Simulation summary

CaZr4Te2Se6 [C2/m]
functional: r²SCAN
volume: 28.2 Å³ per atom

cubic rubidium aluminate(110) surface [Fd-3m, No. 227]
functional: r²SCAN
surface energy: 1.15 J/m²

orthorhombic Zr3SnN [Cmcm, No. 63]
functional: r²SCAN
bulk modulus: 144 GPa

trigonal AlSiCN [P3m1, No. 156]
functional: r²SCAN+rVV10
shear modulus: 157 GPa
Young's modulus: 380 GPa

orthorhombic Mn7SbO8(AsO4) [Imma, No. 74]
functional: r²SCAN+U
remark: the magnetic order is undecided
magnetic moment: 0.24 μB per atom

Li2CaO2 [P-3m1], gap: HSE06, wavelength: 589, thickness: 500
functional: an independent-particle absorption spectrum (r²SCAN, shifted to HSE06's gap)
calculated height of the onset of absorption above the band gap: 0.28 eV
refractive index at 589 nm: 1.76
birefringence at 589 nm: 0.004

rhombohedral TcGa31Sb8As24 [R3m, No. 160]
functional: r²SCAN+rVV10
bulk modulus: 69 GPa

hexagonal Zr2Ge(0001) surface [P-62m, No. 189]
functional: r²SCAN
surface energy: 1.85 J/m²

rhombohedral Zr3O(11-26) surface [R-3c, No. 167]
functional: r²SCAN+rVV10
work function: 3.34 eV

monoclinic CaCe3Se4 [C2/m, No. 12]
functional: r²SCAN+rVV10
density: 6.02 g/cm³
energy above competing phases: 27 meV/atom
cohesive energy: 5.42 eV/atom
states at Fermi level: 0.67 per eV per atom

monoclinic CuGe2As3 [Cc, No. 9]
functional: r²SCAN+rVV10
formation energy: -0.06 eV per atom

triclinic Lu4Hf3O12 [P-1, No. 2]
functional: r²SCAN+rVV10
magnetic moment: 0.00 μB per atom

monoclinic K2(NO2)(NO3) [Cm, No. 8]
functional: r²SCAN+rVV10
magnetic moment: 0.00 μB per atom

monoclinic CaGe4O9 [C2, No. 5]
functional: HSE06 with spin-orbit coupling where it matters, over all directions
electron effective mass: 0.37 electron masses

hexagonal Ti3SnN2(10-10) surface [P6_3/mmc, No. 194]
functional: r²SCAN
surface energy: 1.36 J/m²

Zn4Sn3RuP16O48 [P1]
functional: r²SCAN
bulk modulus: 43 GPa